Computed values

ZnBeGe₂N₄ [I-4] by HSE06 hybrid DFT → calculated band gap 3.77 eV
Ca₇ZnMo₈O₃₂ [P1], spin-unpolarized by r²SCANh → density 4.42 g/cm³
Ca₃LaP₃ [P2₁3] by r2SCAN meta-GGA → energy of the cheapest swap of two unlike atoms 0.07 eV
La₂URu₂ [C2/c] by r2SCAN meta-GGA → volume 25.1 Å³ per atom
CrB-type ScSi [Cmcm], (010) surface by r2SCAN meta-GGA → adsorption energy of whole NH3 in r2SCAN -0.91 eV
Sr₂CuGeSi₂ [Fmmm] by DFT (PBEsol) → formation energy -0.54 eV per atom
Hg7AuIn32Se24 [P1], (-121) surface by r²SCAN+rVV10 (remark: perhaps lowered by a distortion) → surface energy 0.39 J/m²
TiAsTe [Immm] by r²SCAN+rVV10 → density 6.92 g/cm³, energy above competing phases -14 meV/atom, cohesive energy 4.29 eV/atom, states at Fermi level 0.11 per eV per atom
Zn₃Al₂SeS₅ [R3] by G0W0@r²SCAN → calculated excess of the least direct gap over the band gap by G0W0, before the exciton 0.03 eV
(001) CuIn₃As₂Se₂ surface [P-4m2] by RPBE → surface energy 0.03 J/m²
Tl₄Si₅O₁₂ [C2/c] by DD-r²SCANH with spin-orbit coupling → calculated band gap 5.31 eV
Ni3Ga3Al4 [Im-3m] by r2SCAN meta-GGA → formation energy -0.36 eV per atom